Simulation summary

Q: What does r²SCAN give for CO$_3$Pb (space group R3m, rhombohedral)?
A: The total magnetic moment per atom is 0.00 μB/atom.

Q: What does r²SCAN give for Fe3Co3Pt2 (space group P-6m2)?
A: The total magnetic moment per atom is 1.90 μB/atom.